Calculated properties

PtSeTe, nanosheet, bilayer, parallel stacking, Te over Te
functional: SCAN
remark: doubtful
work function: 5.23 eV

ZrSeTe, nanosheet, bilayer, 0° twist, Te atop Se
functional: HSEsol
remark: doubtful
electron affinity: 5.17 eV

monoclinic IrPtCo2Si4 (Pm, no. 6), SL with (m, n) = (1, 1)
functional: DFT (PBEsol)
calculated band gap: 0.00 eV

MoSeTe, sheet
functional: PET-OMAD-S (machine-learned potential)
remark: doubtful: it includes the strain energy of another functional's geometry
formation energy: -0.44 eV per atom